Computed values

| formula | symmetry | case | functional | remark | substitution energy [eV] |
|---|---|---|---|---|---|
| Ba3MnSn2O9 | P-3m1 | Nb substituting for Sn, 1 in 4 | SOGGA | doubtful: it includes the strain energy of another functional's geometry | -4.35 |
| Pt2Ni3CuAl6 | Cm | Ag substituting for Pt (next to 8 Al, 1 Cu, 4 Ni and 1 Pt), 1 in 6 | HSE06 | doubtful: it includes the strain energy of another functional's geometry | 2.55 |